At the r2SCAN+rVV10 level, C(0001) (P63/mmc)/SiTe2(0001) (P-3m1) shows a work of separation of 0.312 J/m², a shortest distance across of 3.62 Å and a contact potential of -0.645 eV.
At the r2SCAN+rVV10 level, Ti3B4(001) (Immm)/RbLaO2(10-14) (R-3m), coincidence cell 2 (remark: this method failed a lab check: work of separation) shows a work of separation of 0.912 J/m².